Calculated properties

Crystal, Case, Method, Remark, Result
am-Al2O3 with a surface OH concentration of 7.2 per nm², "surface Al atom (bonded to 5 O, and to O of the adsorbate; 3.4 Å below the adsorbate-free surface's top heavy atom) beside intact adsorbed H2O, surface concentration Γ = 0.90 nm⁻²", r2SCAN on r2SCAN+rVV10 geometries, "one small patch, and a learned potential made the glass; the surface is metastable, as it has a lower form", "Bader effective charge of aluminum in the ground state 2.52 e; final-state partial charge on Al from Bader analysis, including the charge of the core hole 2.99 e"
aluminum nitride (AlN), "complex of a N monovacancy and a substitutional O impurity at the N site, charge state -2", r²SCAN, -, "Al Bader charge (one atom, 1.1 Å from the defect center) 1.62 e; Al Bader charge (one atom, 1.7 Å from the defect center) 2.36 e; mean Bader charge on 2 Al atoms at 2.4 Å from the defect centre 1.23 e; mean Bader charge on 2 N atoms at 2.8 Å from the defect centre -2.43 e; mean Bader charge on 2 Al atoms at 2.9 Å from the defect centre 2.41 e; Al Bader charge (one atom, 3.4 Å from the defect center) 1.24 e"